DFT results

[r²SCAN] diamond-cubic Ge (Fd-3m, no. 227), oxygen in an interstitial position neighboring a substitutional nitrogen impurity, -1 charge state, lattice parameters fixed at experimental values: Q_Ge (Bader, single atom at r = 3.5 Å from the defect centre) = -0.02 e, Q_Ge (Bader, single atom at r = 3.7 Å from the defect centre) = -0.01 e, Q_Ge (Bader, single atom at r = 3.9 Å from the defect centre) = 0.00 e, Q_Ge (Bader, single atom at r = 4.1 Å from the defect centre) = -0.01 e, Q_Ge (Bader, single atom at r = 4.3 Å from the defect centre) = -0.02 e, Q_Ge (Bader, single atom at r = 4.4 Å from the defect centre) = -0.01 e
[r²SCAN] rutile GeO2 (P4_2/mnm, no. 136), niobium replacing germanium, charge +1, atom: Ge with 6 O at 1.85 to 1.91 Å, 2.9 Å from the defect: net Bader charge on Ge in the ground state = 2.59 e, Ge Bader charge variation ΔQ with respect to the perfect lattice = 0.01 e
[r2SCAN (VASP)] Si (Fd-3m, no. 227), Ge_Si at the ISF on the (111) plane, net charge 0 e: Bader charge on Ge at the site closest to the fault plane = -0.4 e, distance from Ge on the site closest to the fault plane to its nearest Si neighbor = 2.395 Å, off-center displacement of Ge at the site closest to the fault plane = 0.01 Å, Bader charge on Ge in the bulk-like region far from the fault = -0.4 e, smallest germanium–silicon separation well away from the fault = 2.391 Å, Ge off-site displacement (far from the fault plane) = 0.00 Å
[r2SCAN (VASP)] Al (Fm-3m, no. 225), germanium on an aluminum site at a coherent twin boundary (CTB) on (111): Bader charge on Ge at the site closest to the fault plane = -1.3 e, distance from Ge on the site closest to the fault plane to its nearest Al neighbor = 2.835 Å, off-center displacement of Ge at the site closest to the fault plane = 0.00 Å, Bader charge on Ge in the bulk-like region far from the fault = -1.3 e, smallest germanium–aluminum separation well away from the fault = 2.839 Å, Ge off-site displacement (far from the fault plane) = 0.00 Å
[r2SCAN on r2SCAN+rVV10 geometries] p(2×2) asymmetric-dimer phase of clean Si0.5Ge0.5(100), surface Ge atom (bonded to 2 Si and Ge; level with the surface's top heavy atom; one of 2 alike) (remark: one random arrangement of the alloy): net Bader charge of the germanium atom in the ground state = 0.02 e, Ge Bader charge (core-hole state, incl. hole charge) = -0.29 e
[r2SCAN on r2SCAN+rVV10 geometries] bare W(110), Ge atom (in GeH; bonded to H, and to 4 W of the surface) of reacted GeH4 (split into GeH (on W) and 3 × H (on W)), coverage 0.88 per nm² (remark: other products may be lower): net Bader charge of the germanium atom in the ground state = -0.11 e, Ge Bader charge (core-hole state, incl. hole charge) = -0.36 e, screening electrons gained by the adsorbate with the core hole (Bader count, which overstates charge transfer) = 1.18
[r²SCAN] α-Al2O3, oxygen vacancy neighboring germanium replacing aluminum, charge +1, atom: Ge with 5 O at 1.91 to 2.43 Å, part of the defect: net Bader charge on Ge in the ground state = 1.25 e
[r²SCAN] quartz (SiO2) (P3_221, no. 154), nitrogen replacing oxygen neighboring germanium replacing silicon, charge -1, atom: Ge with 1 N at 1.72 Å and 3 O at 1.78 to 1.79 Å, part of the defect: net Bader charge on Ge in the ground state = 2.40 e
[r²SCAN] hexagonal La2O3 (P-3m1, no. 164), germanium replacing lanthanum, charge -1, atom: Ge with 3 O at 1.91 to 2.08 Å, part of the defect: net Bader charge on Ge in the ground state = 1.23 e
[r²SCAN] GaSb (F-43m, no. 216), germanium on a gallium site at a coherent twin boundary (CTB) on (111), rotational twin, charge state +1: Bader charge on Ge at the site closest to the fault plane = 0.02 e, distance between germanium and its closest atom, for Ge on the site nearest the fault plane = 2.679 Å, Bader charge on Ge in the bulk-like region far from the fault = 0.02 e, shortest bond length of Ge in the bulk-like region away from the fault = 2.677 Å
[r²SCAN] WSi2 (I4/mmm, no. 139), Ge_W at the (110) stacking fault, 1/4[1-11] translation across the fault plane: Bader charge on Ge at the site closest to the fault plane = -0.08 e, distance between germanium and its closest atom, for Ge on the site nearest the fault plane = 2.492 Å, Bader charge on Ge in the bulk-like region far from the fault = 0.02 e, shortest bond length of Ge in the bulk-like region away from the fault = 2.659 Å, defect relaxation volume away from the fault, in the bulk-like region = 7.3 Å³
[r²SCAN] single interstitial Ge atom in a-TaN, geometry-optimized from the largest cavities, site average (remark: a learned potential made the glass): Q_B(Ge) at the TS of the lowest-E_a hop = -0.37 e, Ge Bader volume in the transition state for the lowest-barrier migration hop = 17.2 Å³, magnetic moment of Ge at the easiest hop's saddle = 0.0 μB, distance between Ge and the closest neighboring atom at the saddle point of the lowest-barrier jump = 2.19 Å
[r²SCAN] beta-Si3N4 (P6_3/m, no. 176), hydrogen in an interstitial position neighboring germanium replacing silicon, charge +1, atom: Ge with 4 N at 1.79 to 1.92 Å, part of the defect: net Bader charge on Ge in the ground state = 2.17 e
[r²SCAN] monoclinic ZrO2 (P21/c), Ge on Zr's site next to a vacancy of O, charge +2, on the O site with 3 Zr at 2.05 to 2.16 Å, atom: Ge with 5 O at 1.81 to 2.23 Å, part of the defect: net Bader charge on Ge in the ground state = 2.46 e
[r²SCAN] GaN (P6_3mc, no. 186), germanium on the gallium site at the (10-10) inversion domain boundary (IDB*), net charge +1 e: Bader charge on Ge at the site closest to the fault plane = 2.07 e, distance between germanium and its closest atom, for Ge on the site nearest the fault plane = 1.87 Å, Bader charge on Ge in the bulk-like region far from the fault = 2.07 e, shortest bond length of Ge in the bulk-like region away from the fault = 1.88 Å
[r²SCAN] RuAl (Pm-3m, no. 221), substitutional Ge on the Ru sublattice at an anti-phase boundary on (112), displacement vector 1/2[11-1], after lateral displacement from the ideal structure: Bader charge on Ge at the site closest to the fault plane = -0.49 e, distance between germanium and its closest atom, for Ge on the site nearest the fault plane = 2.514 Å, Bader charge on Ge in the bulk-like region far from the fault = -0.88 e, shortest bond length of Ge in the bulk-like region away from the fault = 2.704 Å, defect relaxation volume away from the fault, in the bulk-like region = 3.2 Å³
[r²SCAN] MoSi2 (I4/mmm, no. 139), Ge_Mo at the (110) stacking fault, 1/4[1-11] translation across the fault plane: Bader charge on Ge at the site closest to the fault plane = -0.11 e, distance between germanium and its closest atom, for Ge on the site nearest the fault plane = 2.494 Å, Bader charge on Ge in the bulk-like region far from the fault = -0.04 e, shortest bond length of Ge in the bulk-like region away from the fault = 2.684 Å, defect relaxation volume away from the fault, in the bulk-like region = 7.4 Å³
[r²SCAN] Ru (P6_3/mmc, no. 194), germanium on a ruthenium site at an I2-type (0001) stacking fault: Bader charge on Ge at the site closest to the fault plane = 0.13 e, distance between germanium and its closest atom, for Ge on the site nearest the fault plane = 2.703 Å, Bader charge on Ge in the bulk-like region far from the fault = 0.18 e, shortest bond length of Ge in the bulk-like region away from the fault = 2.661 Å, defect relaxation volume away from the fault, in the bulk-like region = 1.0 Å³